Simulation summary

* gas-phase reaction BiH2(tBu) → BiH2 + tBu: PBE0-D3(BJ) d(Bi-C) to the leaving ligand in the reactant 2.294 Å, summed Wiberg-Mayer bond order to the departing ligand 0.89, relaxed force constant of the bond that breaks 153 N/m, sum of Bader atomic charges over the leaving ligand in the reactant -0.23 e, unrelaxed electronic dissociation energy 211 kJ mol⁻¹
* gas-phase reaction Bi(nPr)3 → Bi(nPr)2 + nPr: PBE0-D3(BJ) d(Bi-C) to the leaving ligand in the reactant 2.268 Å, summed Wiberg-Mayer bond order to the departing ligand 0.92, relaxed force constant of the bond that breaks 170 N/m, sum of Bader atomic charges over the leaving ligand in the reactant -0.30 e, unrelaxed electronic dissociation energy 252 kJ mol⁻¹